DFT results

crystal & case & functional & remark & result \\
\hline
β-Si3N4(0001) surface terminated with 6.0 NH2 and 6.0 NH per nm² & band of the antisymmetric deformation of CH3 bonded to C (mixed with the antisymmetric deformation of CH3 bonded to N; scissor of CH2 bonded to C and N; 7 modes per cell) at the reacting site after the step N-H* + Hf(NEtMe)4 → N-Hf(NEtMe)3* + HNEtMe, 1.5 nm² supercell & PBEsol & not checked against measurements; the product may have lower forms & out-of-plane IR intensity per cell 24 km/mol \\
α-cristobalite SiO2(101) slab bearing 4.9 single silanols (≡Si-OH) per square nanometer of surface & band of the torsion of OH bonded to Si (one mode per cell) at the reacting site after the step O-SiH3* + H2O → O-SiH2(OH)* + H2 (earlier: SiH3(NiPr2) binds at O-H and loses NiPr2 as HNiPr2), 1.6 nm² supercell & PBEsol & not checked against measurements; the product may have lower forms; less sure, as it couples to atoms that were held & out-of-plane IR intensity per cell 27 km/mol \\
hydroxylated α-Al2O3(0001) with a bridging OH density of 15.3 nm⁻² & band of the bend of OH bonded to two Al (the 3rd highest in wavenumber of 4 such; 2 modes per cell) at the reacting site after the step O-H* + MoOCl4 → O-MoOCl3* + HCl, 1.4 nm² supercell & rev-vdW-DF2 & not checked against measurements; the product may have lower forms; less sure, as it couples to atoms that were held & out-of-plane IR intensity per cell 36 km/mol \\
Ge(100)-(2×1) with 0.5 ML OH and 0.5 ML H (one of each on every dimer, OH all on one side of the row) & band of the bend of OH bonded to Ge (mixed with the rock of CH3 bonded to N; one mode per cell) at the reacting site after the step O-H* + Hf(NMe2)4 → O-Hf(NMe2)3* + HNMe2, 1.3 nm² supercell & PBEsol & not checked against measurements; the product may have lower forms & out-of-plane IR intensity per cell 35 km/mol \\
bare silicon (001) surface with a 2×1 reconstruction & band of the Si-C stretch of CH3 bonded to Si (mixed with the wag of SiH2 bonded to C and Ge; one mode per cell) at the reacting site after the step SiH3CH3(g) → SiH2CH3* + H* (at neighbouring atoms of two dimers in one row (bare Si and bare Ge)), 2.4 nm² supercell & r2SCAN+rVV10 & not checked against measurements; this method's intensities are noisy on Si and Ge, and weak ones by twofold or more; the product may have lower forms & out-of-plane IR intensity per cell 6.1 km/mol \\
GaN(0001) with NH2 and NH3 coadsorbed in a 3:1 ratio and occupying all top-layer Ga sites & band of the N-H stretch of hydrogen-bonded NH3 bonded to Ga (mixed with the N-H stretch of hydrogen-bonded NH2 bonded to Ga; the highest in wavenumber of 3 such; 3 modes per cell), 1.0 nm² supercell & PBEsol & not checked against measurements; the slab has an unscreened polarization field; rough, from few k-points & infrared band strength per cell, summed over the two in-plane axes 2200 km/mol \\
hydroxylated monoclinic HfO2(-111), with 2.3 terminal OH and 2.3 bridging OH per nm² & band of the O-H stretch of hydrogen-bonded OH bonded to two Hf (2 modes per cell) at the reacting site before the step O-H* + MoO2Cl2 → O-MoO2Cl* + HCl, 1.3 nm² cell & PBEsol & not checked against measurements & out-of-plane IR intensity per cell 92 km/mol \\
AlN(10-10), with one NH2 on each top Al and one H on each top N & band of the scissor of NH2 bonded to Al (6 modes per cell), 0.9 nm² cell & rev-vdW-DF2 & not checked against measurements & out-of-plane IR intensity per cell 97 km/mol \\